First-principles data

## TaNb14Sn (P4/mmm), neutral niobium monovacancy (site 2 of 5), 32-atom cell
vdW-DF2 results
density of electronic states g(E) within roughly 0.4 eV on either side of the Fermi level: 1.110 states/eV per atom

## Sr2CaPd3Sb4 (C222)
DFT-HSE06 results
density of electronic states g(E) within roughly 0.4 eV on either side of the Fermi level: 0.362 states/eV per atom

## Zr4Ti3N7 (P-1), neutral Ti vacancy (site 2 of 2), 28-atom cell, from the pure elements
DFT-HSE06 results
remark: doubtful: it includes the strain energy of another functional's geometry
formation energy: 2.9 eV

## Hf2ZnIn (P4/mmm), (110) surface, 8.5 Å film
PET-OMAD-S (machine-learned potential) results
E_surf: 1.6 J/m²

## Ag6InAl (R-3), (11-20) surface, 7.6 Å film
DFT-PBEsol results
theoretical bandgap: 0.0 eV

## CaCo2As2 (I4/mmm), (101) surface, 11.0 Å film
vdW-DF-cx results
remark: doubtful: it includes the strain energy of another functional's geometry
E_surf: 1.3 J/m²

## MgZrRh (P4/nmm), indium incorporated on the magnesium sublattice, 1 in 18
DFT-PBEsol results
energy of substitution: -0.2 eV

## KGeVCl6 (P312), (11-20) surface, 13.0 Å film
DFT-PBEsol results
VBM depth below vacuum: 5.1 eV

## LiNbO3-type ZnSnO3 (R3c), Si substituting for Sn, 1 in 8
LC-ωPBE results
theoretical largest spacing between adjacent energy levels near the Fermi level: 8.576 eV
theoretical gap between the highest occupied and lowest unoccupied levels: 8.576 eV
expt.: undoped ZnSnO3 (R3c): band gap 3.4 eV

## AsS2 (C2), sheet, 1 layer
rVV10 results
theoretical minimum direct energy gap: 2.294 eV

## PuPd2Si2 (I4/mmm), (100) surface, 4.0 Å film
DFT-PBEsol results
remark: not the ground state
work function φ: 4.2 eV

## Tl2WBr6 (I4/m), (101) surface, 11.7 Å film
PET-OMAD-S (machine-learned potential) results
E_surf: 0.1 J/m²

## K2PtCl6-type potassium hexachlorotitanate, (111) surface, 22.5 Å film
DFT-HSE06 results
theoretical minimum direct energy gap: 3.581 eV

## gallium-III, (101) surface, 9.5 Å film
DFT (LDA) results
remark: doubtful
density of electronic states g(E) within roughly 0.2 eV on either side of the Fermi level: 0.286 states/eV per atom

## ZrRuNiIn (F-43m)
DFT-r2SCAN results
a: 6.382 Å
theoretical density: 9.348 g/cm3
mean NN distance: 2.763 Å
minimum atomic pair distance r_min: 2.763 Å

## FeMo5Co (Amm2)
DFT-r2SCAN results
theoretical density: 9.659 g/cm3
mean NN distance: 2.650 Å
a: 4.398 Å
lattice parameter b: 4.397 Å
length of lattice vector c: 21.14 Å
average nearest-neighbor distance around Fe (CN = 8): 2.686 Å

## Hf2VAuC (P4/mmm), neutral antisite gold on the vanadium sublattice, 30-atom cell
PBEsol+DMFT results
highest long-lived on-site d-electron moment in the paramagnetic (PM) phase: 1.087 μ_B
largest equal-time local magnetic moment of any d shell: 2.037 μ_B

## In2GaAsSb2 (I-4m2), aluminum incorporated on the indium sublattice, 1 in 10
DFT-r2SCAN results
energy of substitution: -0.2 eV

## MgHfZrZn (P4mm), (110) surface, 6.5 Å film
BLYP results
theoretical bandgap: 0.0 eV

## Ti3Ni (P63/mmc)
DFT-PBEsol results
density of electronic states g(E) within roughly 0.4 eV on either side of the Fermi level: 1.481 states/eV per atom

## PdGa3 (Cmcm), (100) surface, 8.5 Å film
r²SCAN+SOC results
remark: doubtful: it includes the strain energy of another functional's geometry
E_surf: 0.9 J/m²

## Ir3Fe2Ni2 (Cmcm)
DFT-PBEsol results
K0: 266 GPa

## LaYPS (R3m), neutral yttrium self-interstitial, 52-atom cell
HSEsol results
density of electronic states g(E) within roughly 0.4 eV on either side of the Fermi level: 0.321 states/eV per atom

## YSc2Pd4Zn (R-3m), (11-20) surface, 11.4 Å film
DFT-HSE06 results
density of electronic states g(E) within roughly 0.2 eV on either side of the Fermi level: 0.557 states/eV per atom